Calculated properties

PdSrF6 (space group R-3), neutral H interstitial defect, 32-atom cell / PBEsol (remark: doubtful) / computed width of the largest electronic gap close to E_F 0.533 eV
CuScOS (space group P4/nmm), (101)-oriented surface, 9.9 Å film / PBEsol / CBM depth below vacuum 3.2 eV